With HSE06-D3//r2SCAN+rVV10, we obtain for InMe3 adsorbed on β-Si3N4(0001) with 6.0 NH2 and 6.0 NH per nm² (molecularly adsorbed at 0.67 per nm²) (remark: not checked against measurements) an Ead (negative values indicate attraction to the surface) of -1.15 eV.

Calculations on a 4-atom Pd cluster on W(110) (unreacted with the surface) with RPBE (remark: the same calculation in r2SCAN+rVV10 missed its lab check) yield an energy of the heaped or upright form less the flat-lying form of 1.98 eV.

Calculations on gaseous MoCp2 (name: bis(cyclopentadienyl)molybdenum) with B2GP-PLYP-D3(BJ)//ωB97X-D3(BJ) (remark: not checked against measurements) yield an electron affinity (vertical) of 0.42 eV, an adiabatic electron affinity (EA_a) of 0.76 eV and a vertical detachment energy of the anion of 0.83 eV.

With transition-state theory with Eckart tunneling on r2SCAN-D4//ωB97X-D3(BJ), we obtain for the gas-phase addition reaction of MoO2Br2 with N2H4 giving MoO(NH2NH)(OH)Br2 (remark: not checked against measurements; may be far slower at low pressure) a decadic logarithm of the reaction rate constant in cm³ per molecule per second at 100 °C in the high-pressure limit of -20.5, a decadic logarithm of the reaction rate constant in cm³ per molecule per second at 200 °C in the high-pressure limit of -19.5, a decadic logarithm of the reaction rate constant in cm³ per molecule per second at 300 °C in the high-pressure limit of -18.7 and a decadic logarithm of the reaction rate constant in cm³ per molecule per second at 400 °C in the high-pressure limit of -18.1.

With HSE06-D3(BJ)//r2SCAN+rVV10 with a ωB97M-V cluster correction, we obtain for the etch step (*Si)(*SiH)2SiH + HF(g) + H2O(g) → (*SiH)2SiHF + *SiH + H2O(g) (HF breaking the Si-Si back bond, with H2O as the proton's relay) on Si(110):H (1 H per top Si) (supercell cross-section 1.25 nm²) (remark: not checked against measurements) a total binding energy of the two coadsorbed reactants relative to the free molecules and surface (negative if bound) of -0.65 eV, an energy of reaction for infinitely separated reactants and products of -0.64 eV, a ΔE_rxn from isolated reactants to adsorbed products (before desorption) of -0.84 eV and a desorption energy of the gas-phase product of 0.20 eV.

With transition-state theory on ωB97M-V//r2SCAN+rVV10, we obtain for the ligand transfer O* + SF4 → O-SF3* + F*, which hands F to a top Mo atom (originally bonded to 6 O) on clean α-MoO3(010) (1.29 nm^2 surface supercell) (remark: not checked against measurements; a lower path may exist; the slab may be too thin) a log10 of the rate in s⁻¹ at which a free site reacts over the barrier with the gas at 1 Torr, 150 °C of -7.7, a log10 of the rate in s⁻¹ at which a free site reacts over the barrier with the gas at 1 Torr, 250 °C of -6.1, a log10 of the rate in s⁻¹ at which a free site reacts over the barrier with the gas at 1 Torr, 350 °C of -5.0, a log10 of the first-order rate constant in s⁻¹ for reaction of the adsorbed reactant at 150 °C of 0.0, a log10 of the first-order rate constant in s⁻¹ for reaction of the adsorbed reactant at 250 °C of 2.1 and a log10 of the first-order rate constant in s⁻¹ for reaction of the adsorbed reactant at 350 °C of 3.6.

With transition-state theory on HSE06-D3(BJ)//r2SCAN+rVV10 with a ωB97M-V cluster correction, we obtain for the etch step (*O)2SiF(OH) + HCl(g) → (*O)2SiClF + H2O(g) (HCl replacing OH) on hydroxylated (0001) surface of α-quartz SiO2 with 9.7 geminal Si-OH groups per nm² (supercell cross-section 1.44 nm²) (remark: r2SCAN+rVV10 missed its lab check on barriers) a log base 10 of the number of barrier crossings per second per open site from the gas at 25 °C and 1 Torr of -14.9, a log base 10 of the number of barrier crossings per second per open site from the gas at 250 °C and 1 Torr of -7.7, a log base 10 of the number of barrier crossings per second per open site from the gas at 600 °C and 1 Torr of -3.9, a base-10 logarithm of the first-order rate constant in s⁻¹ for reaction of the adsorbed reactant at 25 °C of -8.8 and a base-10 logarithm of the first-order rate constant in s⁻¹ for reaction of the adsorbed reactant at 250 °C of 0.0.

Calculations on one HF molecule on free-standing monolayer 1H-WS2 with two S vacancies, one in each face and as close as they can be (dissociated and chemisorbed) with r2SCAN+rVV10 (remark: one such state, which may not be the lowest) yield a theoretical gap between the highest occupied and lowest unoccupied states at Γ for a sheet supercell of 79 atoms of 0.81 eV.

Calculations on anatase TiO2 ((100) film at +2% biaxial strain, space group Imma, the ideal anatase cell's axes) with GGA-PBEsol (remark: the same calculation in PBEsol on the r2SCAN+rVV10 structure missed its lab check) yield an ε∞ along a of 7.05, an electronic dielectric constant ε∞ along b of 6.60 and a c-axis electronic dielectric constant of 6.26.

With LAK on r2SCAN geometries, we obtain for an In atom (bonded to 5 O at 2.05 to 2.19 Å) (the lower in coupling of 2 such) in amorphous In-Ga-Zn oxide (In:Ga:Zn = 4:1:1) (defect-free, quenched sample 4) (remark: such values missed their lab check, which had only other elements; a learned potential made the glass) a nuclear quadrupole interaction constant C_Q(¹¹⁵In) of -188 MHz.

With LAK ΔSCF on r2SCAN geometries, we obtain for the mean line of the regular O atoms 3 to 5.5 Å from the metal in the monoclinic HfO2(010) in a stack of monoclinic HfO2(010) between Mo(110) electrodes with 5.6 more O per nm² (remark: one small model of the interface; the oxide's binding energies are probably too high) a Fermi-level-referenced O 1s binding energy (calibrated with one measured line) of 531.02 eV.

With r2SCAN with spin–orbit coupling + Boltzmann transport with a constant relaxation time, we obtain for WHfSi [Pnma] (r2SCAN-relaxed structure, b < a < c) (remark: the same calculation in r2SCAN missed its lab check on Hall coefficients for a constant mean free path; a component's sign depends on the scattering that is assumed) an ordinary RH (B ∥ a, B → 0, 295 K) of -0.076 ×10⁻¹⁰ m³/C, a normal Hall coefficient at 295 K (low field along b, negative for n-type conduction) of -9.05 ×10⁻¹⁰ m³/C, an ordinary part of the weak-field Hall coefficient at 295 K for H//c (RH < 0 if electron-like) of -0.498 ×10⁻¹⁰ m³/C and an ordinary Hall coefficient R0 in the weak-field limit at 295 K, averaged over directions (negative for electron-like carriers) of -3.21 ×10⁻¹⁰ m³/C.

With optB88-vdW//rev-vdW-DF2, we obtain for the dissociation of cyclo[C(CHC)CCCHCH]* into cyclo[CCCCHCH]* and CHC* on Ru(10-15) (remark: the same calculation in rev-vdW-DF2 missed its lab check) an activation energy from the adsorbed reactant of 1.17 eV.

With r2SCAN+rVV10, we obtain for wurtzite AlN with 41.7% Er on the cation sublattice (unstressed, one Al28Er20N48 SQS, +P to −P along the lowest unconstrained path located, 48 f.u. switched) (remark: not checked against measurements) a switching barrier Eb of 43.4 meV per formula unit.

With r²SCAN, we obtain for the RhAl(110)/O/RhAl(110) sandwich (CsCl-type RhAl, 14.3 O atoms per nm²) (stack given from the bottom upwards, close-packed rows aligned) (remark: an idealized interface) a mean Bader charge of the interlayer's O atoms of -1.65 e, a shortest O-Al contact of 1.76 Å and a shortest O-Rh contact of 2.21 Å.

Calculations on thermal ALD of RuAl on Al-terminated RuAl(100) from Ru(C6H6)(chd), then Al(CH3)2Cl, then H2 (doses: 10 Pa for 2 s then 100 Pa for 10 s then 100 Pa for 10 s, with 5 s purges, chd: 1,3-cyclohexadiene) with a mean-field microkinetic model on rev-vdW-DF2 (worse than guessing on published processes) (remark: this model missed its lab check; growth from the precursor alone may be false; the model has no sink for the precursor's carbon, so any that stays limits growth; no growth of RuAl, with solid C favoured; that may be false, as this functional puts deposition too far uphill) yield a net growth per cycle (GPC) of Al at 100 °C of 0.00 atoms/nm², a net growth per cycle (GPC) of Ru at 100 °C of 0.00 atoms/nm², a net growth per cycle (GPC) of Al at 300 °C of 0.00 atoms/nm², a net growth per cycle (GPC) of Ru at 300 °C of 0.00 atoms/nm², a net growth per cycle (GPC) of Al at 400 °C of 0.16 atoms/nm² and a net growth per cycle (GPC) of Ru at 400 °C of 0.062 atoms/nm².